Computed values

Co2NiSi6 [Immm] by DFT (PBE) (remark: doubtful: it includes the strain energy of another functional's geometry) => enthalpy of formation -0.44 eV atom⁻¹
MgCd2ZnCo2O6 [Cm] by DFT (PBE) => enthalpy of formation -1.17 eV atom⁻¹
LaSi2NbO8 [I-4m2] by DFT-LDA => enthalpy of formation -3.14 eV atom⁻¹
barium zirconium sulfide [P3m1] by PET-OMat-S (machine-learned potential) => enthalpy of formation -1.59 eV atom⁻¹
TaNb2Se6 [C2/m], sheet, 1 layer by vdW-DF-cx (remark: doubtful: it includes the strain energy of another functional's geometry) => enthalpy of formation -0.75 eV atom⁻¹
In3Al2Sb5 [Imm2] by DFT (PBEsol) (remark: doubtful: it includes the strain energy of another functional's geometry) => enthalpy of formation -0.09 eV atom⁻¹
Bi2Sb2Se3Te3 [C2/m], isolated sheet, 1-layer slab by PBE+D3(BJ) => enthalpy of formation -0.16 eV atom⁻¹
Sn2SSe3 [P21/m], isolated sheet, 1-layer slab by PET-OMat-S+D3(BJ) (machine-learned potential) => enthalpy of formation -0.33 eV atom⁻¹
alumotantite (aluminium tantalate) by DFT (PBEsol) => enthalpy of formation -3.01 eV atom⁻¹
TiMoC [P3m1] by DFT (PBE) => enthalpy of formation -0.50 eV atom⁻¹
CoCu5S8 [R-3m] by DFT (r2SCAN) => enthalpy of formation -0.21 eV atom⁻¹
Sn3Ge4Si3 [Cm] by MACE-MPA-0 (machine-learned potential) => enthalpy of formation 0.08 eV atom⁻¹